First-principles data

crystal  case  method  RPA-corrected lithium vacancy formation energy [eV]
antifluorite Li$_{2}$O  neutral lithium monovacancy (V$_{Li}$)  r²SCAN with the RPA's correction  4.08